At the harmonic transition-state theory on rev-vdW-DF2 level, the surface step Si2H6* + Br* ⟶ SiH3SiH2* + HBr* on C54-type TiSi2(111) terminated by Si (remark: this method missed its lab check on barriers) shows a log₁₀(k_1/s⁻¹), forward step, per site with θ = 1 for each adsorbed reactant, T = 200 °C of 2.1, a log₁₀(k_1/s⁻¹), forward step, per site with θ = 1 for each adsorbed reactant, T = 300 °C of 4.0, a log₁₀(k_1/s⁻¹), forward step, per site with θ = 1 for each adsorbed reactant, T = 400 °C of 5.3 and a base-10 logarithm of the per-site reverse rate constant in s⁻¹ at 300 °C and unit coverages of 10.8.
At the harmonic transition-state theory on r2SCAN+rVV10//rev-vdW-DF2 level, the reaction SiFCH3* → CH3* + SiF* on Mo(110) (remark: the same calculation in rev-vdW-DF2 missed its lab check on barriers) shows a log10 of the forward rate constant in s⁻¹ at 200 °C of 10.0, a log10 of the forward rate constant in s⁻¹ at 300 °C of 10.5, a log10 of the forward rate constant in s⁻¹ at 400 °C of 10.9 and a base-10 logarithm of the per-site reverse rate constant in s⁻¹ at 300 °C and unit coverages of 3.0.
At the harmonic transition-state theory on r2SCAN+rVV10//rev-vdW-DF2 level, the reaction TiNI3* → TiNI2* + I* on N/Ti-terminated TiN(100) (remark: the same calculation in rev-vdW-DF2 missed its lab check on barriers) shows a log10 of the forward rate constant in s⁻¹ at 200 °C of 8.9, a log10 of the forward rate constant in s⁻¹ at 300 °C of 9.5, a log10 of the forward rate constant in s⁻¹ at 400 °C of 9.9 and a base-10 logarithm of the per-site reverse rate constant in s⁻¹ at 300 °C and unit coverages of 9.6.
At the harmonic transition-state theory on r2SCAN+rVV10//rev-vdW-DF2 level, Ti(N(CH3)2)2Cl2* + AlI2* → Ti(N(CH3)2)2Cl* + AlClI2* on the Al-terminated Al3Ti(110) surface (remark: the same calculation in rev-vdW-DF2 missed its lab check on barriers; further bonds break past the saddle) shows a log₁₀(k_1/s⁻¹), forward step, per site with θ = 1 for each adsorbed reactant, T = 200 °C of 7.2, a log₁₀(k_1/s⁻¹), forward step, per site with θ = 1 for each adsorbed reactant, T = 300 °C of 8.2, a log₁₀(k_1/s⁻¹), forward step, per site with θ = 1 for each adsorbed reactant, T = 400 °C of 8.9 and a base-10 logarithm of the per-site reverse rate constant in s⁻¹ at 300 °C and unit coverages of 7.0.
At the harmonic transition-state theory on r2SCAN+rVV10//rev-vdW-DF2 level, the reaction OC(O)C(O)CC(O)O* → CC(O)C(O)O* + CO2* on Cu(111) (remark: the same calculation in rev-vdW-DF2 missed its lab check on barriers) shows a log10 of the forward rate constant in s⁻¹ at 200 °C of 4.6, a log10 of the forward rate constant in s⁻¹ at 300 °C of 6.2, a log10 of the forward rate constant in s⁻¹ at 400 °C of 7.3 and a base-10 logarithm of the per-site reverse rate constant in s⁻¹ at 300 °C and unit coverages of 7.5.
At the harmonic transition-state theory on RPBE//rev-vdW-DF2 level, the surface reaction MoO(NH)(OH)Cl(ads) → MoO(NH)Cl(ads) + OH(ads) on Mo/N-terminated β-Mo2N(001) shows a log10 of the forward rate constant in s⁻¹ at 200 °C of 3.6, a log10 of the forward rate constant in s⁻¹ at 300 °C of 5.3, a log10 of the forward rate constant in s⁻¹ at 400 °C of 6.5 and a base-10 logarithm of the per-site reverse rate constant in s⁻¹ at 300 °C and unit coverages of 12.0.
At the harmonic transition-state theory on optB88-vdW//rev-vdW-DF2 level, the reaction NH2* + O* → NH* + OH* on Ru(0001) (remark: the same calculation in rev-vdW-DF2 missed its lab check on barriers) shows a log₁₀(k_1/s⁻¹), forward step, per site with θ = 1 for each adsorbed reactant, T = 200 °C of -0.1, a log₁₀(k_1/s⁻¹), forward step, per site with θ = 1 for each adsorbed reactant, T = 300 °C of 2.3, a log₁₀(k_1/s⁻¹), forward step, per site with θ = 1 for each adsorbed reactant, T = 400 °C of 3.9 and a base-10 logarithm of the per-site reverse rate constant in s⁻¹ at 300 °C and unit coverages of 2.4.
At the harmonic transition-state theory on optB88-vdW//rev-vdW-DF2 level, the reaction CH3CH(CH3)CH3* → CH3CH(CH2)CH3* + H* on Al-terminated RuAl(100) (remark: the same calculation in rev-vdW-DF2 missed its lab check on barriers) shows a log10 of the forward rate constant in s⁻¹ at 200 °C of -3.1, a log10 of the forward rate constant in s⁻¹ at 300 °C of -0.5, a log10 of the forward rate constant in s⁻¹ at 400 °C of 1.3, a base-10 logarithm of the per-site reverse rate constant in s⁻¹ at 300 °C and unit coverages of -0.5 and a log10 of the reactive sticking probability at 300 °C of -11.9.
According to harmonic transition-state theory on optB88-vdW//rev-vdW-DF2, the reaction SiCH3* → CH3* + Si* on Si-terminated MnP-type RhSi(011) (axes b < a < c) (remark: the same calculation in rev-vdW-DF2 missed its lab check on barriers) has a log10 of the forward rate constant in s⁻¹ at 200 °C of 1.4, a log10 of the forward rate constant in s⁻¹ at 300 °C of 3.3, a log10 of the forward rate constant in s⁻¹ at 400 °C of 4.7 and a base-10 logarithm of the per-site reverse rate constant in s⁻¹ at 300 °C and unit coverages of 1.1.
At the harmonic transition-state theory on optB88-vdW//rev-vdW-DF2 level, the reaction WF6* + Si* → WF5* + SiF* on W(110) (remark: the same calculation in rev-vdW-DF2 missed its lab check on barriers; an adsorbed state has a lower form, perhaps behind a barrier) shows a log₁₀(k_1/s⁻¹), forward step, per site with θ = 1 for each adsorbed reactant, T = 200 °C of 5.7, a log₁₀(k_1/s⁻¹), forward step, per site with θ = 1 for each adsorbed reactant, T = 300 °C of 7.0 and a log₁₀(k_1/s⁻¹), forward step, per site with θ = 1 for each adsorbed reactant, T = 400 °C of 7.9.
According to harmonic transition-state theory on RPBE//rev-vdW-DF2, dissociation of cyclo[C(CH2CH3)(SiI2)CHCHCHCH]* into cyclo[C(CH2CH3)(SiI)CHCHCHCH]* and I* on the Ni-terminated (100) slab of δ-Ni2Si (b < a < c) has a log10 of the forward rate constant in s⁻¹ at 200 °C of 10.1, a log10 of the forward rate constant in s⁻¹ at 300 °C of 10.4, a log10 of the forward rate constant in s⁻¹ at 400 °C of 10.7 and a base-10 logarithm of the per-site reverse rate constant in s⁻¹ at 300 °C and unit coverages of 5.9.
At the harmonic transition-state theory on optB88-vdW//rev-vdW-DF2 level, the reaction Rh(acac)(cod)* → Rh(cyclo[CCH2CH2CHCHCH2CH2CH])(acac)* + H* on Rh(211) (acac: acetylacetonate, cod: 1,5-cyclooctadiene) (remark: the same calculation in rev-vdW-DF2 missed its lab check on barriers) shows a log10 of the forward rate constant in s⁻¹ at 200 °C of 11.7, a log10 of the forward rate constant in s⁻¹ at 300 °C of 12.0, a log10 of the forward rate constant in s⁻¹ at 400 °C of 12.2, a base-10 logarithm of the per-site reverse rate constant in s⁻¹ at 300 °C and unit coverages of 2.7 and a log10 of the reactive sticking probability at 300 °C of 0.0.